SrPbSn2O6 [I-42m]
functional: DFT (PBEsol)
onset energy of strong light absorption (abs. coeff. 10/μm): 3.407 eV
optical reflectance for 589 nm light: 18.78 %
index of refraction at 589 nm: 2.530
absorption index k at 589 nm: 0.004
index of refraction at 193 nm: 1.957
absorption index k at 193 nm: 1.339